DFT results

| Formula | Symmetry | Case | Method | ΔHf [eV/atom] | experimental value |
|---|---|---|---|---|---|
| InAsS4 | I-4 | - | r2SCAN meta-GGA | -0.32 | - |
| Ba16Co15VO48 | P-1 | - | r2SCAN+U | -2.02 | - |
| Pb7Al16SbTe32 | I422 | - | HSEsol | -0.49 | - |
| RbNb3O8 | P21/m | - | r2SCAN meta-GGA | -2.79 | - |
| Hf3GeO8 | I-42m | - | r2SCAN meta-GGA | -3.30 | - |
| half-Heusler TiPdSn | - | - | r2SCAN meta-GGA | -0.63 | - |
| Cs12Pb11CrBr24Cl12 | P-1 | - | r2SCAN meta-GGA | -1.58 | - |
| Rb2V3O8 | P4bm | - | r2SCAN+rVV10 | -2.61 | - |
| CuTiPS5 | P-1 | - | HSE06+D3 | -0.74 | - |
| Y3Rh5Ga2 | P4/mbm | - | r2SCAN meta-GGA | -0.87 | - |
| La7HoAg8O16 | P-1 | - | r2SCANh | -2.40 | - |
| Zn3Al2Te6 | C2 | - | r2SCAN+rVV10 | -0.53 | - |
| wurtzite CdS | P63mc | - | r2SCAN meta-GGA | -0.81 | formation enthalpy = -34.5 kcal/mol, or -0.748 eV/atom (α, wurtzite, 298 K) |
| CuBS2 | I-42d | - | r2SCAN meta-GGA | -0.45 | - |
| ZrTi2Ge | Cmcm | - | r2SCAN meta-GGA | -0.62 | - |
| ScGaO3 | C2/m | - | r2SCAN meta-GGA | -2.97 | - |
| ZnInGaTe4 | I-4 | - | r2SCAN+rVV10 | -0.46 | - |
| HoRhSb | Pnma | - | r2SCAN meta-GGA | -1.12 | - |
| AgGa2AsSe2 | Cc | - | r2SCAN+rVV10 | -0.45 | - |
| Y2N | R-3m | - | r2SCAN meta-GGA | -1.23 | - |
| (NS2)8(AsF6)7(PF6) | C2/m | - | rev-vdW-DF2 | -1.49 | - |
| NiMnSiO4 | Pnma | - | HSE06 hybrid DFT | -2.28 | - |
| SnF4 | I4/mmm | - | r2SCAN+rVV10 | -2.67 | formation enthalpy = -1188 kJ/mol (298.15 K) |
| PdTa11N12 | R32 | no spin | r2SCAN meta-GGA | -1.16 | - |